First-principles data

r²SCAN gives In in place of Si at the interface of NiSi(010) on Si(001) (1.69×10¹⁴ per cm²) (remark: an idealized interface; this method failed its lab check) an electron barrier of 0.57 eV and a hole barrier of 0.21 eV.
r2SCAN+rVV10 predicts that Pnma CaSc2O4(001) on R-3m YOF(0001) has a work of separation of 1.05 J/m², a shortest distance across of 2.10 Å and an interface dipole of 0.17 eV.
r2SCAN+rVV10 with dielectric-dependent hybrid r2SCAN band edges predicts that the tetragonal AlGaAs2(100) [zincblende (110)]/tetragonal AlInAs2(112) [zincblende (110)] heterointerface, fit 3 (remark: not checked against measurements) has a valence offset (film less substrate) of -0.14 eV and a conduction offset (film less substrate) of 0.13 eV.
r2SCAN+rVV10 predicts that Sb(0001) on top of Ga2O3(01−12) (corundum type) has a spacing of 2.50 Å.
r²SCAN predicts that Ru3Mo on amorphous HfO2 (remark: a learned potential made the glass; this method failed a lab check: effective work function on HfO₂) has an effective work function of 4.193 eV.
r2SCAN+rVV10 gives hexagonal MoS2(0001) on an orthorhombic SrCaGe(001) substrate a work of separation of 0.77 J/m², a shortest distance across of 2.86 Å and an interface dipole of 2.09 eV.
r2SCAN+rVV10 predicts that Pnnm InS(010) on F-43m CdTe(110) has a work of separation of 0.50 J/m², a shortest distance across of 2.54 Å and an interface dipole of 1.10 eV.
r2SCAN+rVV10 gives triclinic HfZrO4(001) [baddeleyite (001)] on a tetragonal HfO2(001) substrate a work of separation of 3.53 J/m², a shortest distance across of 2.14 Å and an interface dipole of -0.32 eV.